First-principles data

r2SCAN+rVV10 run on (2×2) phase of fcc-site O on Ir(111) at 1/4 ML coverage, Si atom (bonded to 2 H and 2 N) of intact adsorbed SiH2(NMe2)2, θ = 0.98 nm⁻² (remark: at best metastable, as a reacted form is lower) finished: minimum Si–H bond length = 1.47 angstrom, distance from Si to its farthest bonded H neighbor = 1.66 angstrom, minimum Si–N bond length = 1.68 angstrom, distance from Si to its farthest bonded N neighbor = 1.69 angstrom, vertical position with respect to the top non-H surface atom prior to adsorption = 2.0 angstrom
r2SCAN+rVV10 run on pristine Cu(111), Si atom (bonded to 3 H and N, and to 2 Cu of the surface) of intact adsorbed (di-sec-butylamino)silane, θ = 1.14 nm⁻² finished: minimum Si–H bond length = 1.49 angstrom, distance from Si to its farthest bonded H neighbor = 1.67 angstrom, d_Si-N = 1.75 angstrom, d_min(Si_ads–Cu_surf) = 2.35 angstrom, maximum bond length r_max(Si–Cu_surf) = 2.37 angstrom, vertical position with respect to the top non-H surface atom prior to adsorption = 2.0 angstrom